Relaxed structures from a DFT study of interstitial In near the interface of amorphous Al2O3 on amorphous InGaZn4O7

They can include metastable forms and reference structures, such as a clean host or a free molecule. Learned potentials proposed many of the starting structures, and made any amorphous part.

A periodic cell (Al52Ga11In12O155Zn44, charge +2, net moment 1 μB), relaxed in HSE06:
274
Lattice="11 0 0 0 11 0 0 0 25.5228" pbc="T T T"
Al 3.623 1.375 0.048
Zn 3.571 4.412 0.085
O 5.529 3.927 0.185
O 8.568 7.79 0.159
Zn 0.578 1.365 0.311
Al 10.695 4.621 0.382
Zn 2.203 7.039 0.408
Zn 5.078 8.623 0.36
Zn 10.511 7.933 0.481
Ga 6.598 0.488 0.571
O 6.966 9.724 0.572
In 7.558 5.817 0.697
O 3.196 8.876 0.75
O 2.982 5.647 1.42
O 5.993 7.197 1.386
Zn 8.617 2.262 1.538
O 3.959 1.891 1.693
O 10.435 1.565 1.896
O 6.833 1.364 2.149
O 7.773 3.958 2.097
O 0.873 7.629 2.092
In 7.741 8.449 2.116
O 10.871 4.515 2.155
In 5.716 3.217 2.31
Zn 4.457 6.539 2.391
O 8.597 6.564 2.515
Zn 1.376 5.724 2.612
Zn 2.386 8.95 2.634
O 9.538 9.359 2.941
O 1.699 10.73 2.91
Zn 10.759 10.888 2.868
Ga 3.053 0.987 3.059
Zn 0.344 2.815 3.201
O 4.865 4.897 3.32
Zn 10.529 7.746 3.589
O 3.789 7.934 3.618
O 6.947 9.583 3.625
In 8.944 4.843 3.659
O 2.188 2.474 3.809
O 4.391 0.032 3.852
Zn 6.287 0.655 3.903
O 5.523 2.564 4.389
O 1.975 5.481 4.467
Zn 5.283 8.953 4.456
Ga 8.62 10.006 4.588
O 10.206 3.399 4.716
In 3.444 3.869 4.676
O 10.261 0.149 4.813
Zn 5.751 5.736 4.849
O 0.926 8.393 4.898
O 9.987 6.304 4.995
Zn 2.614 7.338 5.096
O 7.583 5.047 5.296
O 7.661 0.419 5.359
Zn 0.906 10.298 5.44
O 6.332 7.391 5.567
Zn 4.247 0.488 5.738
In 0.399 4.834 5.747
O 8.93 8.609 5.74
Zn 9.413 1.558 5.935
Ga 8.102 6.877 5.913
O 4.652 4.662 6.108
O 2.408 0.238 6.244
In 6.442 3.239 6.205
O 5.07 9.757 6.21
In 10.713 7.898 6.63
O 1.833 3.599 6.688
O 3.252 7.74 6.867
Zn 6.623 10.814 6.922
O 5.374 1.467 7.031
Zn 1.53 1.688 7.057
O 8.184 2.461 7.143
Zn 5.339 8.15 7.25
O 0.575 6.146 7.437
O 0.713 9.493 7.446
Zn 2.804 9.594 7.464
O 10.71 1.475 7.599
O 8.77 6.936 7.72
Zn 4.697 5.13 7.993
O 6.257 4.042 8.216
Zn 2.341 6.791 8.248
O 6.767 9.639 8.446
Zn 9.705 2.858 8.541
Ga 1.983 3.85 8.544
O 5.621 6.765 8.545
Zn 4.24 1.187 8.583
Zn 0.041 10.841 8.661
Zn 6.999 2.357 8.803
O 2.581 2.144 8.935
Zn 7.315 5.626 8.855
O 3.849 10.309 8.948
Zn 10.266 5.711 8.976
O 3.13 5.13 9.145
In 8.333 8.521 9.15
O 8.802 4.468 9.337
O 0.411 4.005 9.441
O 9.524 10.119 9.714
O 5.69 1.397 9.939
O 2.364 7.755 9.861
O 8.574 2.034 10.069
Zn 5.712 10.241 10.091
O 10.47 7.127 10.273
O 1.183 10.961 10.261
O 7.552 7.088 10.419
Zn 5.541 7.29 10.402
In 2.862 9.615 10.709
Ga 8.584 0.372 10.83
In 2.15 1.686 10.989
Ga 8.439 3.669 11.095
Ga 1.105 7.264 11.068
Zn 3.486 5.104 11.222
O 4.775 8.849 11.261
Ga 5.423 2.463 11.39
O 6.62 3.884 11.35
Zn 0.427 4.388 11.396
Zn 10.806 9.969 11.41
O 7.198 10.37 11.361
O 3.732 3.186 11.602
Zn 9.008 6.943 11.716
O 9.617 4.922 11.836
O 3.463 0.315 11.856
O 4.954 6.142 11.939
O 1.72 5.77 12.058
O 1.207 8.804 12.066
O 9.802 0.411 12.191
O 0.756 2.651 12.191
Zn 6.484 5.3 12.749
O 9.419 8.612 12.684
O 8.464 2.613 12.851
Zn 4.735 7.835 12.979
Zn 7.775 9.567 13.005
O 5.635 1.612 13.128
Ga 10.195 1.969 13.133
Al 4.127 0.52 13.441
O 8.006 6.205 13.616
Zn 0.044 8.543 13.703
Zn 9.676 5.263 13.777
O 3.016 7.519 13.893
Zn 4.287 3.269 13.96
Al 2.011 6.065 14.007
Ga 7.112 2.429 14.061
Zn 1.593 2.647 14.149
O 6.335 8.268 14.147
O 2.718 4.431 14.237
O 6.182 4.064 14.313
O 0.237 6.622 14.258
O 4.241 9.96 14.347
O 0.2 1.23 14.441
O 3.226 1.639 14.362
O 10.47 3.681 14.389
O 7.226 10.587 14.595
O 1.25 9.594 14.882
Al 7.597 7.278 14.966
Al 2.873 8.9 14.954
Al 5.812 9.712 15.239
Al 0.373 10.974 15.563
O 7.792 1.869 15.707
Al 8.148 0.169 15.929
O 9.072 7.759 15.853
Al 5.888 4.738 16.024
O 4.387 5.709 16.007
O 1.858 6.014 16.028
O 9.717 10.383 15.959
O 4.572 3.257 16.114
Al 10.71 3.709 16.091
Al 2.981 4.443 16.115
Al 0.194 6.654 16.077
O 1.469 3.267 16.236
O 6.92 6.319 16.286
O 5.338 0.128 16.53
O 10.088 5.356 16.606
O 3.207 8.39 16.607
O 6.432 8.908 16.719
Al 9.742 8.92 16.949
Al 4.794 1.753 16.986
O 7.37 4.098 16.978
O 0.877 0.53 17.077
O 0.33 8.144 17.095
O 9.822 2.772 17.248
Al 8.445 5.409 17.436
Al 3.506 6.508 17.374
Al 1.623 1.992 17.465
Al 7.898 2.465 17.463
O 7.762 0.128 17.711
Al 6.433 7.485 17.822
Al 1.924 8.619 17.818
O 3.277 1.519 17.887
O 3.124 4.715 17.917
Al 6.096 10.269 17.956
O 6.094 2.296 18.129
O 5.01 6.623 18.447
O 7.781 6.6 18.596
O 2.4 7.165 18.634
O 9.429 9.39 18.642
O 2.203 10.018 18.816
O 1.107 2.959 18.857
Al 10.273 3.087 19.012
O 9.162 4.544 19.105
O 6.042 8.862 19.094
Al 8.95 0.101 19.203
Al 3.289 0.345 19.211
O 8.755 1.938 19.168
O 5.037 0.117 19.305
Al 2.475 4.193 19.423
Al 5.545 3.092 19.578
O 6.38 4.631 19.978
Al 10.009 8.513 20.048
O 3.841 3.046 20.096
O 1.138 5.243 20.109
Al 8.24 5.694 20.111
Al 5.184 5.935 20.063
O 10.625 0.221 20.165
O 0.734 8.424 20.189
Al 2.044 6.95 20.344
Al 1.153 10.158 20.349
O 9.4 6.988 20.474
O 7.731 10.866 20.528
O 3.576 5.563 20.64
Al 5.067 8.632 20.558
Al 6.039 0.335 20.797
O 2.375 0.446 20.753
O 10.608 2.897 20.903
O 6.051 2.094 20.964
In 8.115 2.826 21.025
O 3.339 8.329 20.974
O 5.881 7.141 21.176
Al 0.597 4.275 21.446
O 9.458 9.194 21.606
Al 10.857 1.246 21.704
O 5.325 9.979 21.655
Al 3.949 2.773 21.89
O 8.365 5.561 22.022
O 2.261 3.712 22.07
O 1.863 6.644 22.139
Al 9.039 7.333 22.182
Al 8.331 10.456 22.197
O 0.769 10.304 22.318
O 9.198 1.168 22.449
Al 3.307 5.385 22.529
Al 2.353 0.36 22.569
O 3.981 1.181 22.649
Al 3.014 8.076 22.749
O 4.733 4.109 22.794
O 10.794 4.775 22.95
O 6.84 0.354 22.994
O 1.101 1.682 22.965
O 7.642 7.968 23.005
Al 6.004 7.213 23.078
O 4.242 6.841 23.168
O 10.458 7.53 23.236
Al 8.957 4.638 23.394
Al 10.587 9.35 23.39
O 3.208 9.891 23.421
Al 5.079 10.584 23.373
O 7.576 3.314 23.458
Al 7.952 1.567 23.7
Al 0.839 6.39 23.658
Al 1.642 3.298 23.845
O 8.935 10.006 23.867
Al 6.026 4.211 24.023
O 2.273 5.104 24.073
O 5.741 8.886 24.066
O 6.595 5.856 24.169
O 1.952 7.898 24.198
Al 7.691 8.911 24.568
O 3.079 2.768 24.725
O 5.047 0.451 25.049
Al 2.11 9.606 25
O 0.292 9.553 25.062
O 0.428 3.192 25.174
O 9.085 4.763 25.15
O 2.174 0.365 25.445
O 8.053 1.404 25.386
O 0.338 6.182 25.406

A periodic cell (Al52Ga11In12O155Zn44, charge +2, net moment 1 μB), relaxed in HSE06:
274
Lattice="11 0 0 0 11 0 0 0 25.5228" pbc="T T T"
Al 3.613 1.383 0.055
Zn 3.564 4.412 0.083
O 5.52 3.924 0.189
O 8.573 7.797 0.174
Zn 0.568 1.366 0.298
Al 10.712 4.614 0.395
Zn 2.226 7.039 0.425
Zn 5.087 8.638 0.378
Ga 6.597 0.502 0.544
Zn 10.521 7.938 0.474
O 6.966 9.736 0.581
In 7.572 5.833 0.697
O 3.202 8.888 0.768
O 2.993 5.644 1.442
O 6.005 7.213 1.407
Zn 8.611 2.271 1.483
O 3.966 1.886 1.703
O 10.425 1.568 1.888
O 6.846 1.368 2.129
O 7.782 3.967 2.09
O 0.884 7.635 2.105
In 7.751 8.46 2.125
O 10.885 4.512 2.17
In 5.727 3.221 2.301
Zn 4.469 6.544 2.4
O 8.616 6.574 2.531
Zn 1.385 5.73 2.623
Zn 2.394 8.95 2.647
Zn 10.762 10.899 2.867
O 9.548 9.367 2.954
O 1.704 10.726 2.977
Ga 3.064 0.987 3.072
Zn 0.348 2.81 3.203
O 4.881 4.899 3.325
Zn 10.534 7.746 3.589
O 3.803 7.938 3.635
O 6.961 9.592 3.639
In 8.955 4.842 3.656
O 2.195 2.474 3.823
O 4.407 0.036 3.867
Zn 6.307 0.659 3.891
O 5.54 2.566 4.389
O 1.987 5.485 4.481
Zn 5.297 8.961 4.463
Ga 8.639 10.012 4.599
O 10.219 3.402 4.727
In 3.462 3.875 4.668
O 10.283 0.155 4.823
Zn 5.769 5.738 4.85
O 0.939 8.393 4.907
O 9.994 6.31 5.011
Zn 2.629 7.343 5.112
O 7.597 5.045 5.3
O 7.678 0.43 5.361
Zn 0.949 10.306 5.413
O 6.35 7.389 5.576
Zn 4.268 0.483 5.753
In 0.41 4.84 5.754
O 8.942 8.62 5.76
Zn 9.425 1.567 5.932
Ga 8.124 6.878 5.917
O 4.661 4.666 6.112
In 6.455 3.246 6.204
O 5.101 9.759 6.226
O 2.431 0.239 6.276
In 10.733 7.91 6.633
O 1.841 3.601 6.703
O 3.261 7.755 6.887
Zn 6.653 10.815 6.927
O 5.395 1.47 7.05
Zn 1.529 1.696 7.041
O 8.192 2.464 7.144
Zn 5.341 8.139 7.244
O 0.593 6.154 7.449
O 0.727 9.498 7.466
Zn 2.799 9.601 7.516
O 10.722 1.481 7.609
O 8.781 6.937 7.73
Zn 4.705 5.134 7.997
O 6.263 4.046 8.224
Zn 2.353 6.804 8.271
Zn 9.7 2.866 8.53
O 6.801 9.663 8.47
Zn 4.241 1.195 8.583
Ga 1.989 3.857 8.553
O 5.626 6.773 8.557
Zn 0.051 10.849 8.671
Zn 6.99 2.35 8.799
Zn 7.321 5.637 8.859
O 2.606 2.167 8.979
Zn 10.274 5.717 8.979
O 3.858 10.326 8.997
O 3.142 5.131 9.162
In 8.364 8.526 9.153
O 8.807 4.477 9.333
O 0.414 4.002 9.443
O 9.537 10.133 9.739
O 2.395 7.777 9.882
O 5.673 1.408 9.961
O 8.571 2.034 10.053
Zn 5.743 10.255 10.093
O 10.485 7.132 10.279
O 1.21 10.967 10.269
O 7.565 7.109 10.431
Zn 5.553 7.324 10.407
In 2.88 9.641 10.77
Ga 8.608 0.396 10.861
In 2.149 1.695 11.005
Ga 8.456 3.661 11.083
Ga 1.123 7.274 11.07
Zn 3.501 5.112 11.226
O 4.796 8.884 11.291
Ga 5.444 2.467 11.412
O 6.639 3.884 11.37
Zn 0.449 4.381 11.388
Zn 10.818 9.978 11.415
O 7.192 10.442 11.402
O 3.769 3.199 11.713
Zn 9.031 6.946 11.729
O 9.639 4.904 11.822
O 4.971 6.155 11.932
O 3.363 0.352 12.043
O 1.731 5.762 12.039
O 1.221 8.812 12.076
O 9.86 0.454 12.191
O 0.834 2.686 12.247
Zn 6.507 5.328 12.737
O 9.422 8.653 12.656
O 8.497 2.595 12.824
Zn 4.728 7.831 12.993
Zn 7.764 9.56 13.002
O 5.622 1.647 13.174
Ga 10.267 1.989 13.167
Al 4.189 0.475 13.553
O 8.047 6.198 13.585
Zn 0.036 8.556 13.692
Zn 9.678 5.186 13.758
Zn 4.341 3.355 13.92
O 2.999 7.459 13.875
Ga 7.154 2.479 14.041
Al 1.947 6.031 13.98
O 0.164 6.611 14.149
O 6.375 8.227 14.147
O 2.707 4.379 14.211
Zn 1.719 2.575 14.254
O 6.217 4.103 14.325
O 4.271 9.841 14.319
O 0.383 1.154 14.369
O 10.43 3.586 14.41
O 7.22 10.572 14.603
O 3.503 1.481 14.816
O 1.264 9.528 14.929
Al 7.648 7.247 14.953
Al 2.882 8.813 14.965
Al 5.843 9.636 15.246
Al 0.43 10.953 15.576
O 7.827 1.882 15.659
O 9.16 7.754 15.787
Al 8.176 0.183 15.901
O 1.72 5.969 15.902
O 4.367 5.791 16.019
Al 0.062 6.674 15.98
O 9.749 10.401 15.963
O 4.511 3.378 16.073
Al 10.688 3.696 16.11
Al 2.939 4.529 16.1
Al 5.856 4.76 16.059
O 1.468 3.265 16.229
O 6.939 6.312 16.267
Al 4.524 1.643 16.473
O 10.016 5.333 16.52
O 5.229 10.986 16.481
O 3.21 8.329 16.627
O 6.566 8.917 16.731
O 7.309 4.099 17.048
Al 9.729 8.925 16.961
O 0.955 0.562 17.061
O 0.291 8.095 17.109
O 9.816 2.745 17.267
Al 7.768 2.425 17.444
Al 8.433 5.397 17.441
Al 1.598 2.051 17.512
Al 3.607 6.515 17.476
O 7.743 0.181 17.679
O 5.954 2.145 17.814
Al 6.466 7.51 17.827
Al 1.883 8.537 17.799
O 3.321 1.538 17.902
O 3.067 4.771 17.897
Al 6.088 10.322 17.919
O 5.116 6.554 18.489
O 7.897 6.736 18.517
O 9.412 9.467 18.64
O 2.453 7.166 18.679
O 2.096 9.952 18.779
O 1.055 3.025 18.857
Al 10.192 3.137 19.031
O 5.861 8.94 19.045
O 9.196 4.644 19.061
Al 3.175 0.221 19.156
Al 8.902 0.188 19.221
O 8.613 2.022 19.171
Al 4.937 2.162 19.182
O 4.963 0.278 19.363
Al 2.447 4.257 19.424
O 3.646 2.987 20.04
O 6.697 4.864 20.134
O 1.138 5.31 20.125
Al 8.269 5.798 20.068
Al 5.276 5.878 20.131
Al 9.959 8.576 20.053
O 10.591 0.285 20.193
O 0.68 8.411 20.175
Al 1.992 6.998 20.37
Al 1.094 10.139 20.412
O 9.358 7.072 20.509
O 7.696 10.864 20.528
O 3.64 5.512 20.649
Al 4.998 8.629 20.569
O 2.352 0.397 20.71
O 5.777 2.118 20.832
O 10.56 3.01 20.892
In 7.663 3.133 20.856
Al 6.055 0.36 21.005
O 3.273 8.349 20.986
O 5.856 7.202 21.195
Al 0.61 4.32 21.453
O 9.492 9.246 21.638
Al 10.768 1.407 21.664
O 5.256 9.964 21.671
Al 4.027 2.772 21.807
O 2.266 3.745 22.079
O 8.488 5.571 22.073
O 1.865 6.643 22.157
Al 9.052 7.321 22.234
Al 8.384 10.517 22.198
O 0.852 10.188 22.326
Al 2.326 0.362 22.531
O 9.234 1.151 22.512
Al 3.319 5.377 22.528
O 3.952 1.184 22.62
O 4.76 4.103 22.779
Al 2.988 8.085 22.769
O 6.788 0.447 22.868
O 1.074 1.679 22.904
O 10.861 4.758 23.005
O 7.644 7.96 23.026
Al 5.992 7.246 23.087
O 4.233 6.86 23.166
O 10.473 7.538 23.268
O 7.567 3.383 23.438
Al 9.022 4.619 23.411
Al 10.587 9.363 23.389
Al 5.006 10.568 23.394
O 3.207 9.9 23.454
Al 7.933 1.645 23.619
Al 0.858 6.388 23.688
Al 1.642 3.312 23.822
O 8.904 10.013 23.88
Al 6.024 4.245 24.036
O 2.306 5.12 24.097
O 5.742 8.915 24.075
O 6.555 5.896 24.205
O 1.952 7.901 24.23
Al 7.691 8.911 24.576
O 3.061 2.763 24.729
O 5.038 0.462 25.037
Al 2.103 9.615 25.016
O 0.283 9.572 25.071
O 0.434 3.188 25.171
O 9.1 4.751 25.17
O 8.001 1.445 25.314
O 0.35 6.18 25.433
O 2.168 0.365 25.485

A periodic cell (Al52Ga11In12O155Zn44, charge +1), relaxed in HSE06:
274
Lattice="11 0 0 0 11 0 0 0 25.5228" pbc="T T T"
Al 3.621 1.356 0.071
Zn 3.539 4.404 0.101
O 5.481 3.917 0.228
O 8.562 7.782 0.183
Zn 0.568 1.362 0.252
Al 10.693 4.614 0.356
Zn 2.215 7.001 0.369
Zn 5.078 8.627 0.373
Zn 10.509 7.922 0.464
Ga 6.626 0.486 0.562
O 6.963 9.715 0.588
In 7.568 5.831 0.691
O 3.189 8.848 0.765
O 2.975 5.647 1.442
O 6 7.203 1.421
Zn 8.626 2.276 1.511
O 3.957 1.862 1.723
O 10.452 1.565 1.879
O 6.848 1.369 2.146
O 7.773 3.969 2.086
O 10.87 4.504 2.135
O 0.853 7.623 2.094
In 7.737 8.452 2.129
In 5.71 3.209 2.305
Zn 4.458 6.533 2.394
O 8.629 6.581 2.548
Zn 1.357 5.728 2.6
Zn 2.365 8.918 2.625
Zn 10.739 10.897 2.844
O 9.531 9.367 2.954
O 1.688 10.694 3.037
Ga 3.052 0.966 3.081
Zn 0.349 2.816 3.184
O 4.861 4.89 3.33
Zn 10.497 7.722 3.564
O 3.789 7.929 3.625
O 6.951 9.586 3.647
In 8.938 4.835 3.653
O 2.184 2.461 3.822
O 4.405 0.016 3.862
Zn 6.303 0.65 3.891
O 5.525 2.552 4.393
O 1.96 5.476 4.461
Zn 5.27 8.966 4.452
Ga 8.633 10.01 4.602
O 10.21 3.406 4.705
In 3.437 3.871 4.669
O 10.27 0.154 4.811
Zn 5.749 5.737 4.852
O 0.922 8.38 4.877
O 9.963 6.31 5.019
Zn 2.611 7.325 5.089
O 7.577 5.031 5.293
Zn 0.982 10.312 5.305
O 7.669 0.424 5.369
O 6.346 7.385 5.57
Zn 4.27 0.502 5.741
In 0.388 4.841 5.746
O 8.927 8.626 5.778
Zn 9.42 1.552 5.94
Ga 8.118 6.87 5.912
O 4.645 4.657 6.107
O 2.423 0.247 6.223
In 6.45 3.241 6.197
O 5.07 9.755 6.219
In 10.736 7.93 6.61
O 1.821 3.602 6.681
O 3.255 7.736 6.856
Zn 6.631 10.805 6.923
O 5.392 1.468 7.042
Zn 1.525 1.683 7.034
O 8.194 2.47 7.144
Zn 5.34 8.139 7.24
O 0.571 6.165 7.428
O 0.745 9.498 7.444
Zn 2.809 9.601 7.445
O 10.712 1.483 7.601
O 8.752 6.916 7.729
Zn 4.691 5.124 7.991
O 6.257 4.045 8.211
Zn 2.339 6.796 8.24
Zn 9.706 2.867 8.543
Ga 1.978 3.849 8.535
O 5.611 6.762 8.544
O 6.771 9.641 8.452
Zn 4.243 1.192 8.583
Zn 0.051 10.839 8.641
Zn 6.999 2.359 8.796
Zn 7.314 5.633 8.841
O 2.577 2.142 8.913
O 3.85 10.312 8.939
Zn 10.255 5.725 8.957
O 3.123 5.13 9.136
In 8.34 8.518 9.139
O 8.797 4.474 9.34
O 0.404 4.017 9.426
O 9.521 10.128 9.696
O 5.694 1.402 9.939
O 2.37 7.752 9.857
O 8.57 2.043 10.073
Zn 5.713 10.244 10.09
O 1.187 10.967 10.249
O 10.465 7.136 10.262
O 7.548 7.097 10.416
Zn 5.539 7.291 10.399
In 2.862 9.618 10.698
Ga 8.58 0.374 10.82
In 2.158 1.69 10.973
Ga 8.434 3.681 11.094
Ga 1.102 7.27 11.057
Zn 3.483 5.103 11.223
O 4.774 8.851 11.253
Ga 5.421 2.468 11.392
O 6.619 3.889 11.36
Zn 0.417 4.401 11.382
Zn 10.803 9.978 11.388
O 7.191 10.386 11.367
O 3.726 3.183 11.554
Zn 9.002 6.956 11.713
O 3.472 0.318 11.844
O 9.609 4.937 11.831
O 4.952 6.144 11.938
O 1.715 5.776 12.047
O 1.206 8.815 12.045
O 9.806 0.424 12.171
O 0.755 2.659 12.159
O 9.414 8.637 12.656
Zn 6.481 5.307 12.759
O 8.476 2.633 12.874
Zn 4.733 7.842 12.974
Zn 7.763 9.572 13.01
O 5.641 1.624 13.134
Ga 10.205 1.977 13.113
Al 4.125 0.532 13.433
O 8.003 6.226 13.615
Zn 0.035 8.576 13.682
Zn 9.675 5.29 13.773
O 3.012 7.538 13.878
Zn 4.316 3.267 14.009
Al 2.011 6.078 13.996
Ga 7.124 2.43 14.082
Zn 1.597 2.684 14.118
O 6.331 8.288 14.128
O 2.756 4.453 14.211
O 0.232 6.664 14.228
O 3.219 1.661 14.332
O 6.199 4.071 14.324
O 4.232 9.977 14.344
O 0.207 1.253 14.42
O 10.543 3.736 14.356
O 7.227 10.59 14.607
Al 2.862 8.915 14.946
O 1.244 9.618 14.851
Al 7.581 7.298 14.969
Al 5.798 9.728 15.241
Al 0.373 10.998 15.546
O 7.791 1.866 15.737
O 9.043 7.822 15.838
Al 8.131 0.162 15.961
Al 5.903 4.761 16.036
O 4.39 5.723 16.002
O 1.844 6.018 15.979
Al 0.201 6.697 16.045
O 9.724 10.419 15.971
O 4.602 3.262 16.138
Al 10.768 3.777 16.062
Al 2.992 4.468 16.103
O 1.513 3.28 16.2
O 6.908 6.336 16.279
O 5.353 0.144 16.526
O 10.098 5.411 16.571
O 3.183 8.401 16.598
O 6.347 8.88 16.713
O 0.918 0.544 17.044
Al 4.841 1.763 17.029
O 7.385 4.121 16.974
Al 9.739 8.948 16.953
O 0.329 8.171 17.068
O 9.858 2.857 17.189
Al 1.661 2.004 17.43
Al 3.514 6.527 17.379
Al 7.958 2.513 17.465
Al 8.493 5.397 17.47
O 7.744 0.023 17.719
Al 6.438 7.473 17.828
Al 1.911 8.631 17.824
O 3.302 1.518 17.888
O 3.103 4.751 17.894
Al 6.082 10.237 17.958
O 6.14 2.3 18.178
O 5.001 6.64 18.447
O 7.787 6.589 18.597
O 2.393 7.176 18.627
O 9.452 9.38 18.656
O 1.126 2.972 18.8
O 2.183 10.025 18.822
O 8.853 1.884 19.038
Al 10.305 3.08 18.981
O 9.184 4.55 19.074
O 6.073 8.847 19.117
Al 8.958 0.087 19.206
Al 3.283 0.339 19.212
O 5.03 0.078 19.286
Al 2.462 4.203 19.4
Al 5.537 3.118 19.603
O 6.343 4.668 19.964
O 3.804 3.108 20.062
O 1.13 5.243 20.093
Al 8.224 5.662 20.131
Al 5.16 5.963 20.073
Al 10.006 8.493 20.067
O 10.64 0.193 20.207
O 0.731 8.403 20.186
Al 2.043 6.939 20.345
Al 1.165 10.133 20.39
O 9.39 6.966 20.487
O 3.555 5.599 20.642
Al 5.069 8.649 20.575
O 7.737 10.945 20.552
Al 6.023 0.347 20.788
O 2.406 0.427 20.772
O 10.687 2.874 20.865
O 5.755 2.065 21.038
In 8.158 2.844 21.01
O 3.333 8.346 20.979
O 5.861 7.155 21.195
Al 0.608 4.276 21.443
O 9.424 9.186 21.604
Al 10.862 1.266 21.708
O 5.327 10 21.668
Al 4.108 2.689 21.843
O 2.249 3.719 22.083
O 8.314 5.592 22.051
O 1.845 6.637 22.14
Al 9.01 7.329 22.195
Al 8.355 10.492 22.228
O 0.82 10.222 22.334
Al 3.292 5.345 22.527
Al 2.359 0.334 22.587
O 9.287 1.108 22.558
O 3.953 1.164 22.752
O 4.722 4.088 22.816
Al 2.998 8.064 22.75
O 10.764 4.787 22.925
O 6.858 0.369 23.026
O 1.111 1.641 22.981
O 7.618 7.943 23.037
Al 5.978 7.207 23.099
O 4.218 6.825 23.171
O 10.44 7.526 23.244
Al 8.92 4.616 23.377
Al 10.591 9.335 23.403
Al 5.077 10.6 23.391
O 3.218 9.868 23.452
O 7.535 3.343 23.609
Al 0.814 6.374 23.642
Al 7.967 1.61 23.697
Al 1.66 3.273 23.824
O 8.938 9.955 23.887
Al 5.996 4.212 24.07
O 2.264 5.098 24.088
O 5.728 8.888 24.082
O 6.529 5.87 24.233
O 1.934 7.89 24.198
Al 7.681 8.897 24.575
O 3.037 2.752 24.793
Al 2.111 9.588 25.007
O 5.055 0.443 25.084
O 0.399 3.184 25.13
O 9.09 4.798 25.14
O 0.292 9.55 25.08
O 8.097 1.371 25.387
O 0.342 6.178 25.405
O 2.176 0.333 25.506
